Formula; Space group; Functional; Density ρ [g cm⁻³]; Energy relative to competing phases [meV atom⁻¹]; Cohesion energy [eV per atom]
BaHfN2; P63/mmc; r²SCAN; 9.25; 157; 5.91
PbPo(BO3)2; R-3; r²SCAN; 6.62; 29; 5.33